Calculated properties

According to DFT-r2SCAN, orthorhombic Ti4InC2 [Cmcm] has an enthalpy of formation of -0.7 eV atom⁻¹.

According to DFT-r2SCAN, the (0001) surface of ScVB4 [P6/mmm] has a WF of 3.5 eV.

According to DFT-HSE06, tetragonal BeAl2SiP4 [I-42m] has a computed minimum direct energy gap of 2.01 eV.

At the r²SCAN with independent particles and r²SCANh's gap, at long wavelengths level, monoclinic Mg7Zn16GeS24 [Pm] (gap: own, wavelength: 589, thickness: 500) shows a zero-frequency IPA refractive index n(0) of 2.23 and an independent-particle birefringence Δn in the long-wavelength limit of 0.011.

According to DFT-r2SCAN, hexagonal La12Ni23Rh36Pd [P-6m2] has a bulk modulus of 176 GPa.

According to r²SCAN+rVV10, trigonal Ba3MgTa2O9 [P-3m1] has a bulk modulus of 151 GPa.

According to HSEsol, CaMg8Hg3Se12 [P1] has a volume per atom of 27 Å3/atom.

According to DFT-r2SCAN, trigonal Rb2HfF6 [P-3m1] has an enthalpy of formation of -3.7 eV atom⁻¹.